Computed values

ordered In₀.₇₅Al₀.₂₅As in P4̄3m, No. 215, Ca incorporated on the In sublattice (Ca_In), an ordered alloy by DD-RSH-CAM => dNN(Ca–As) at q = 0 2.78 angstrom, Ca off-site displacement, q = 0 0.34 angstrom